| compound | symmetry | case | method | mean density of states in a window of roughly ±0.2 eV centred on EF [states/eV per atom] |
|---|---|---|---|---|
| (001)-oriented LaSnZr2 surface | Cmcm, no. 63 | 8.8 Å film | HSE06 | 1.029 |
| La3RhSe2 | - | (001) film, about 9 Å thick (on the ordered crystal's own axes), with Te for the outermost Se | WC | 0.968 |
| AgAl2MgSr | Imm2, no. 44 | - | HSE06 | 0.417 |
| (001)-oriented AgInSr3 surface | Cmcm, no. 63 | 8.5 Å film | GAM | 0.974 |